compound	case	theory	remark	result
the reaction 2 Ir(Me-amd)(CO)2(g) + 11 AlH3(N(CH3)3)(g) → Ir2Al9(s) + 2 AlH2(Me-amd)(g) + 11 N(CH3)3(g) + 4 CO(g) + 29/2 H2(g)	Me-amd: N,N'-dimethylacetamidinate	RPBE//rev-vdW-DF2	this method missed its lab check, putting depositions too far uphill	reaction energy (electronic) -6.43 eV; free energy change of the reaction at 200 °C, 1 bar of each gas -18.13 eV; free energy change of the reaction at 300 °C, 1 bar of each gas -20.37 eV; free energy change of the reaction at 400 °C, 1 bar of each gas -22.63 eV
reaction cyclo[CH(SiCl)CHCHCHCH]* → cyclo[CH(Si)CHCHCHCH]* + Cl* on Ni/Si-terminated NiSi(010) (axes b < a < c)	-	r2SCAN+rVV10//rev-vdW-DF2	the same calculation in rev-vdW-DF2 missed its lab check; the top lies below the separated reactants or products	activation barrier relative to the adsorbed reactant 0.47 eV
m-ZrO2(-111) hydroxylated with 4.5 bridging OH nm⁻²	MoCl5 adsorbed on a full inhibitor layer of acetic acid (bound by AcOH + OH* → C2H3O2* + H2O; 4.5 per nm²), cell footprint 1.33 nm²	transition-state theory on r2SCAN+rVV10	not checked against measurements; with estimated vibrations	Arrhenius activation energy of molecular desorption at 400 °C 0.56 eV; log10 of the prefactor of molecular desorption in s⁻¹ at 400 °C 16.5; log10 of the molecular desorption rate constant in s⁻¹ at 250 °C 11.1; log10 of the molecular desorption rate constant in s⁻¹ at 400 °C 12.4; log10 of the molecular desorption rate constant in s⁻¹ at 550 °C 13.1
aqueous-phase silicon–nitrogen bond hydrolysis assisted by H3PO4 in silicon nitride modeled as the Si(NH2)(OH)2-N(SiH3)2 cluster	extra explicit waters: 3, etchant: 1 M, mechanism: associative	ωB97M-V/C-PCM//B3LYP-D4	this method missed its lab check; ωB97M-V's Si-N barriers are far below those from measured etch rates	Gibbs free energy barrier at 25 °C (largest rise from the reactants or any preceding minimum) 31.4 kJ mol⁻¹; decadic logarithm of the Eyring–Polanyi rate per bond in s⁻¹ at 25 °C with etchant at 1 mol dm⁻³ 7.3
RuF3(OH)3²⁻ (aq)	octahedral, S = 1	ωB97M-V/SMD//B3LYP-D4 with no outer waters	-	HOMO level -8.683 eV; LUMO energy (may be a diffuse state) -0.208 eV; ΔG_solv (implicit solvent) -902.9 kJ mol⁻¹; electric dipole moment μ (centre-of-mass origin) 4.76 D
gaseous SiMe2(nBu)	name: butyldimethylsilicon	B2GP-PLYP-D3(BJ)//ωB97X-D3(BJ)	not checked against measurements	vertical ionisation energy (VIE) 7.00 eV; adiabatic ionization potential 5.74 eV; vertical electron affinity 0.22 eV; first VDE of the corresponding monoanion 1.41 eV
gaseous GaCl2	-	ωB97M-V//PBE0-D3(BJ)	-	spin multiplicity 2S+1 of the electronic ground state 2
aqueous conversion of [Co(C2H4NO2)2(H2O)2] (octahedral, quartet, ligand bound by 2 amine N and 2 carboxyl O) to [Co(C2H4NO2)2(H2O)3] (octahedral, quartet, ligand bound by 2 amine N and 1 carboxyl O)	balanced by liquid water; ligand, in any protonation state: glycinate	ωB97M-V/SMD//B3LYP-D4 with no outer waters	not checked against measurements	standard Gibbs free energy change at 25 °C 28.5 kJ mol⁻¹
bare Si(100) p(2×2) surface with tilted dimers	Ta atom (bonded to 5 N) of intact adsorbed Ta(NMe2)5, coverage 0.85 × 10¹⁴ cm⁻²	PBEsol ΔSCF on r2SCAN+rVV10 geometries	not checked against measurements; partly dissociated, with a bond stretched by over 18%; at best metastable, as a reacted form is lower; less sure, as electrons probably drifted into a level that the hole pulls down; less sure for a transition metal in a compound	core-level Ta 4f7/2 binding-energy shift (relative to Ta bonded to 5 N in gaseous Ta(NMe2)5) 1.34 eV
aqueous cleavage of the Si-F bond of Si(OSiH3)2(OH)-F (a cluster model of fluorinated SiO2) by OH⁻	3 extra explicit H2O, [etchant] = 1 M, associative alternative to the lowest pathway found	r2SCAN-D4/SMD//B3LYP-D4	this method missed its lab check	Gibbs free energy barrier at 25 °C (largest rise from the reactants or any preceding minimum) 60.0 kJ mol⁻¹
AlN(0001) with 0.75 ML NH2 + 0.25 ML NH3 on the surface Al atoms	reaction Ru(dmbd)(CO)3 → Ru(dmbd)(CO)2* + CO (Ru(dmbd)(CO)3 = tricarbonyl(2,3-dimethylbutadiene)ruthenium), cell footprint 1.00 nm²	optB88-vdW//r2SCAN+rVV10	r2SCAN+rVV10 missed its lab check on barriers; a lower path may exist; the polar slab has an unscreened field; the saddle may be that of another motion	reaction barrier from the adsorbed state 1.76 eV; transition-state level, with the zero of energy at the separated reactants 0.96 eV
α-cristobalite SiO2(101) with 4.9 single silanols per nm²	reaction O-H* + SiH3(NiPr2) → O-SiH2(NiPr2)* + H2 (first ligand exchange), 1.63 nm² cell	transition-state theory on r2SCAN+rVV10	this method missed its lab check on barriers	decadic logarithm of the unimolecular rate constant (s⁻¹) for reaction of the adsorbed complex at 100 °C -7.9; decadic logarithm of the unimolecular rate constant (s⁻¹) for reaction of the adsorbed complex at 200 °C -3.7; decadic logarithm of the unimolecular rate constant (s⁻¹) for reaction of the adsorbed complex at 300 °C -1.0; decadic logarithm of the unimolecular rate constant (s⁻¹) for reaction of the adsorbed complex at 400 °C 0.9